First-principles data

crystal  system  theory  remark  equivalent sphere diameter below which it is more stable than the monoclinic (P21/c) phase (at that phase's density) [nm]
Wulff-shaped particle of cubic (Fm-3m) HfO2  bare, from bulk and surface energies alone  LDA on r²SCAN+rVV10 geometries  the same calculation in r2SCAN+rVV10 missed its lab check; rests on films that keep their phase only while their symmetry is held  2.0